First-principles data

| Crystal | Symmetry | Case | Theory | Remark | Result |
|---|---|---|---|---|---|
| slab of orthorhombic Hf0.5Zr0.5O2 between the (001) faces of two tungsten electrodes | - | O vacancy (2.0 Å into the orthorhombic Hf0.5Zr0.5O2 from the electrode's outer plane that the polarization points towards; nearest its centre are W at 2.0 Å, O at 2.1 Å and Hf at 2.2 Å) in a stack | PBEsol on r2SCAN geometries | atoms' shifts narrowly missed their lab check; one small model of the interface | initial-state W 4f binding energy shift due to the defect, for a single atom 2.0 Å from the defect centre -0.23 eV; initial-state O 1s binding energy shift due to the defect, for a single atom 2.1 Å from the defect centre 0.14 eV; initial-state Hf 4f binding energy shift due to the defect, for a single atom 2.2 Å from the defect centre -0.12 eV; initial-state Hf 4f binding energy shift due to the defect, for a single atom 2.3 Å from the defect centre -0.09 eV; defect-induced initial-state O 1s binding-energy shift for one atom 2.8 Å from the defect center (lower-valued of 2 site types at that distance) -0.06 eV; initial-state O 1s BE shift due to the defect for the atom with the higher of 2 distinct values 2.8 Å from its center 0.05 eV |
| initially bare Al(100), after adsorbing 9.4 Br per nm² | - | removal of one surface atom as AlBr2(g), 1.27 nm² cell | rev-vdW-DF2//r2SCAN+rVV10 | not checked against measurements; a rebuilt layer, which a real surface needn't reach; an upper bound | minimum removal energy over the sites sampled, any ligands coming from the surface 2.01 eV |
| ZrHfO4 | Pc | Sc–vacancy defect pair (Sc_Hf–V_O), on the O site with 2 Hf + 2 Zr neighbours at a mean 2.19 Å, net spin 1 μB at charge 0 and 0 μB at charge -1, in a metastable form at charge 0 | HSE06 | the host also self-traps holes; such values missed their lab check | emission FWHM at 0 K for hole capture in charge state -1 0.49 eV |
| gaseous Cu(acac)(PMe3) | - | name: (acetylacetonato)(trimethylphosphine)copper | G0W0@ωB97X-D3(BJ)//ωB97X-D3(BJ) | not checked against measurements | EB of occupied level 7 (numbered from the HOMO, degenerate levels grouped) 9.9 eV; EB of occupied level 8 (numbered from the HOMO, degenerate levels grouped) 11.0 eV; EB of occupied level 9 (numbered from the HOMO, degenerate levels grouped) 11.6 eV; EB of occupied level 10 (numbered from the HOMO, degenerate levels grouped) 12.3 eV; EB of occupied level 11 (numbered from the HOMO, degenerate levels grouped) 12.3 eV; EB of occupied level 12 (numbered from the HOMO, degenerate levels grouped) 13.0 eV |
| reaction of adsorbed Pt(acac)2 with adsorbed O to Pt(acac)* + CH3C(O)2CHC(CH3)O* on Pt(111) | - | acac: acetylacetonate | rev-vdW-DF2 | this method puts whole depositions too far uphill | reaction energy at infinite separation of the adsorbed species 0.71 eV |
| MoSi2 | I4/mmm | Cd migration by the vacancy mechanism, on Si's site, paired with a vacancy of Si | r2SCAN | - | QTAIM charge of Cd in the ground-state configuration 0.12 e; local magnetic moment on Cd in the most stable configuration 0 Bohr magnetons; relaxation volume in the lowest-energy state 6.3 Å^3; closest Cd-Si contact in the lowest-energy structure 2.58 Å; closest Cd-Mo contact in the lowest-energy structure 2.67 Å |
| 4H-SiC | - | S–C defect pair (S_C–C_i), 4H polytype, charge +1, spin 1/2, on the hexagonal site of C, about C1 symmetry, nucleus: C with 1 C at 1.42 Å and 3 Si at 1.81 to 1.87 Å, 1.42 Å from the atom with the most spin | r2SCAN on HSE06 geometries | in a test radical the isotropic part was over 25% off the all-electron value | ¹³C Fermi contact term a -0.17 MHz; axial component b of the carbon-13 hyperfine tensor (A∥ = a + 2b) 8.18 MHz |
| rs-ZnO doped with 4.17 cat.% Li and compensated by V_O on 2.08% of the O sites | - | stress-free, one quasi-random Zn46Li2O47 cell | LDA | the same calculation in r2SCAN+rVV10 missed its lab check | energy relative to the wurtzite-type (B4) structure 177.0 meV per formula unit |